Simulation summary

Q: What does PBE0-D3(BJ)//ωB97X-D3(BJ) give for the reaction MoCl(OH)(g) + e⁻ → MoCl⁻(g) + OH(g) (remark: not checked against measurements; a ground state's spin is unsure)?
A: The thermochemical threshold energy at 0 K is 2.79 eV.

Q: What does r²SCAN+rVV10 give for a shorted capacitor of wurtzite AlN (0001) between Mo(110) electrodes (6 cation planes thick, bcc Mo strained to fit the film, abrupt single-domain model) (remark: this method missed its lab check; the film is so thin that its interfaces distort its middle; includes any change in the interface's bonding)?
A: The change in the electron barrier on polarization switching (pointing away from the electrode minus toward it) is -0.65 eV, the change in the electron barrier on polarization switching (pointing away from the electrode minus toward it, scaled to a thick film) is -0.63 eV and the effective screening length is -0.020 Å.